Calculated properties

thermal ALD of CoSi2 on Si-terminated CoSi2(111) from Co(Me-amd)2, then SiH4 (doses: 10 Pa for 2 s then 100 Pa for 10 s, with 5 s purges, Me-amd: N,N'-dimethylacetamidinate) was studied in a mean-field microkinetic model on RPBE//rev-vdW-DF2 (worse than guessing on published processes) (remark: this model missed its lab check; growth from the precursor alone may be false; the precursor already loosens a ligand as it lands; the model has no sink for the precursor's carbon, so any that stays limits growth; self-limited growth, off the film's composition, with solid C favoured), where its net areal density of Co atoms added per cycle at 200 °C equals 1.6 atoms/nm² and its net areal density of Si atoms added per cycle at 200 °C equals 1.6 atoms/nm².
thermal ALD of CoSi on Co/Si-terminated CoSi(100) from Co(Me-amd)2, then SiHCl3, then H2 (doses: 10 Pa for 2 s then 100 Pa for 10 s then 100 Pa for 10 s, with 5 s purges, Me-amd: N,N'-dimethylacetamidinate) was studied in a mean-field microkinetic model on rev-vdW-DF2 (worse than guessing on published processes) (remark: this model missed its lab check; growth from the precursor alone may be false; the precursor already loosens a ligand as it lands; the model has no sink for the precursor's carbon, so any that stays limits growth; by-products leave only because the model's crowding weakens their binding; unlimited, CVD-like growth from an endless supply of gas, off the film's composition, with solid C favoured), where its net areal density of Co atoms added per cycle at 100 °C equals 7.3 atoms/nm², its net areal density of Si atoms added per cycle at 100 °C equals 0.034 atoms/nm², its net areal density of Co atoms added per cycle at 200 °C equals 3800 atoms/nm², its net areal density of Si atoms added per cycle at 200 °C equals 4.3 atoms/nm², its net areal density of Co atoms added per cycle at 300 °C equals 17000 atoms/nm² and its net areal density of Si atoms added per cycle at 300 °C equals 3.2 atoms/nm².